{"formula": "Fe3PtNi8", "sg": "P2/m", "case": "neutral Fe-on-Ni antisite (site 4 of 5), 24-atom cell, from the pure elements", "xc": "HSE", "remark": "doubtful: it includes the strain energy of another functional's geometry", "ΔE_f [eV]": 0.3}
{"formula": "RuFeTe4", "sg": "#10", "case": "neutral V_Te center (4-fold site), 24-atom supercell, referenced to the pure elements", "xc": "WC", "remark": "doubtful: it includes the strain energy of another functional's geometry", "ΔE_f [eV]": 3.6}
{"formula": "Mg2FeGa3", "sg": "#194", "case": "neutral Mg_Ga center, 36-atom supercell, referenced to the pure elements", "xc": "SevenNet-l3i5 (machine-learned potential)", "ΔE_f [eV]": 0.6}
{"formula": "Pb5CdSe3Te3", "sg": "Pmm2", "case": "neutral Te-on-Pb antisite (site 1 of 5), 24-atom cell, from the pure elements", "xc": "SevenNet-0 (machine-learned potential)", "ΔE_f [eV]": 1.5}
{"formula": "Ti3Ir", "sg": "#71", "case": "neutral Ti_Ir center, Ti-rich environment, 36 atoms per supercell", "xc": "mBEEF", "remark": "doubtful: it includes the strain energy of another functional's geometry", "ΔE_f [eV]": 0.3}
{"formula": "Sr2B2S5", "sg": "#1", "case": "neutral B_S center (site 3 of 5), 36-atom supercell, referenced to the pure elements", "xc": "HSE", "ΔE_f [eV]": 5.5}
{"formula": "RhAuCu14", "sg": "Amm2", "case": "neutral Cu vacancy (site 7 of 7), 48-atom cell, from the pure elements", "xc": "r²SCAN", "ΔE_f [eV]": 1.1}
{"formula": "MgAu6In", "sg": "#187", "case": "neutral N_i center, 24-atom supercell, referenced to the pure elements", "xc": "PET-MAD-S 1.6 (machine-learned potential)", "ΔE_f [eV]": 2.5}
{"formula": "KTaO3", "sg": "#221", "case": "neutral O_i center, 40-atom supercell, referenced to the pure elements", "xc": "GGA-PBEsol", "ΔE_f [eV]": 1.8}
{"formula": "Pb6SnS3Se4", "sg": "#1", "case": "neutral V_Pb center (site 2 of 6), 28-atom supercell, referenced to the pure elements", "xc": "GGA-PBEsol", "ΔE_f [eV]": 1.6}
{"formula": "Sr5Cu2O8", "sg": "#139", "case": "neutral B_i center, 45-atom supercell, referenced to the pure elements", "xc": "optB86b-vdW", "remark": "doubtful: it includes the strain energy of another functional's geometry", "ΔE_f [eV]": -3.5}
{"formula": "LaGa3", "sg": "#194", "case": "neutral V_La center, Ga-rich environment, 24 atoms per supercell", "xc": "GGA-PBEsol", "ΔE_f [eV]": 1.6}
{"formula": "Al8NP7", "sg": "#115", "case": "neutral O_i center, 64-atom supercell, referenced to the pure elements", "xc": "WC", "remark": "doubtful: it includes the strain energy of another functional's geometry", "ΔE_f [eV]": -1.8}
{"formula": "ordered Sn0.125Ge0.875", "sg": "#6", "case": "neutral V_Ge center (site 9 of 14), Ge-rich environment, 32 atoms per supercell", "xc": "HSE", "remark": "doubtful: it includes the strain energy of another functional's geometry", "ΔE_f [eV]": 2.0}
{"formula": "SnPtGe", "sg": "F-43m", "case": "neutral Sn vacancy, 24-atom cell, from the pure elements", "xc": "GGA-PBEsol", "remark": "doubtful", "ΔE_f [eV]": 1.3}
{"formula": "TaPt2S3Se3", "sg": "P3m1", "case": "neutral S vacancy (site 2 of 3), 36-atom cell, from the pure elements", "xc": "MACE-MPA-0 (machine-learned potential)", "remark": "doubtful: it includes the strain energy of another functional's geometry", "ΔE_f [eV]": 1.4}
{"formula": "CrNi7", "sg": "Fm-3m", "case": "neutral Cr vacancy, 32-atom cell, Ni-rich", "xc": "GGA-PBEsol", "ΔE_f [eV]": 1.3}
{"formula": "ordered CdSn0.5Ge0.5As2", "sg": "#121", "case": "neutral V_Sn center, 32-atom supercell, referenced to the pure elements", "xc": "GGA-PBEsol", "ΔE_f [eV]": 2.6}
{"formula": "PdAu2In", "sg": "#119", "case": "neutral V_Au center (site 2 of 2), 32-atom supercell, referenced to the pure elements", "xc": "r2SCAN+SOC", "remark": "doubtful: it includes the strain energy of another functional's geometry", "ΔE_f [eV]": 0.4}
{"formula": "Mg2HfO4", "sg": "#227", "case": "neutral V_Hf center, 28-atom supercell, referenced to the pure elements", "xc": "DFT-LDA", "remark": "doubtful: it includes the strain energy of another functional's geometry", "ΔE_f [eV]": 14.5}
{"formula": "ordered Sr0.5Ca0.5IrSi", "sg": "#99", "case": "neutral V_Sr center, 24-atom supercell, referenced to the pure elements", "xc": "GGA-PBEsol", "ΔE_f [eV]": 2.4}
{"formula": "Ti3Ta2Nb2Ru7", "sg": "Pm", "case": "neutral Ta vacancy (site 1 of 2), 28-atom cell, from the pure elements", "xc": "r2SCAN+D3(BJ)-ATM", "ΔE_f [eV]": 2.4}
{"formula": "La6SiP2S3", "sg": "#12", "case": "neutral V_S center (site 2 of 2), 36-atom supercell, referenced to the pure elements", "xc": "PET-OMAD-S (machine-learned potential)", "ΔE_f [eV]": 4.0}
{"formula": "CuSO4", "sg": "#112", "case": "neutral V_Cu center, 24-atom supercell, referenced to the pure elements", "xc": "MACE-MPA-0 (machine-learned potential)", "ΔE_f [eV]": 2.3}
{"formula": "Ga4Al3P2As5", "sg": "#8", "case": "neutral As_Ga center (site 4 of 4), 42-atom supercell, referenced to the pure elements", "xc": "r²SCAN", "ΔE_f [eV]": 2.5}
{"formula": "Ti5Cu3Al2", "sg": "P3m1", "case": "neutral Al-on-Cu antisite (site 2 of 3), 40-atom cell, from the pure elements", "xc": "MACE-MPA-0 (machine-learned potential)", "ΔE_f [eV]": -0.8}
{"formula": "V2MoRu3", "sg": "P4/mmm", "case": "neutral Ru vacancy (14-fold site), 24-atom cell, from the pure elements", "xc": "r2SCAN+SOC", "ΔE_f [eV]": 1.7}
{"formula": "Mg2PdZn5", "sg": "I4/mmm", "case": "neutral Mg vacancy, 32-atom cell, from the pure elements", "xc": "MACE-MPA-0 (machine-learned potential)", "ΔE_f [eV]": 1.0}
{"formula": "MgC2O4", "sg": "#14", "case": "neutral Cu_i center, 28-atom supercell, referenced to the pure elements", "xc": "HSE", "remark": "doubtful: it includes the strain energy of another functional's geometry", "ΔE_f [eV]": 3.9}
{"formula": "Mg6ZnGa", "sg": "#38", "case": "neutral V_Mg center (site 2 of 4), 32-atom supercell, referenced to the pure elements", "xc": "AM05", "remark": "doubtful: it includes the strain energy of another functional's geometry", "ΔE_f [eV]": 0.6}
{"formula": "double perovskite Cs2NaInBr6", "case": "neutral V_Br center, 30-atom supercell, referenced to the pure elements", "xc": "GGA-PBEsol", "ΔE_f [eV]": 2.4}
{"formula": "Y6Ge2SbSe3", "sg": "#2", "case": "neutral Sb_Y center (next to 1 Ge, 2 Sb and 3 Se), 36-atom supercell, referenced to the pure elements", "xc": "DFT-LDA", "remark": "doubtful: it includes the strain energy of another functional's geometry", "ΔE_f [eV]": 3.1}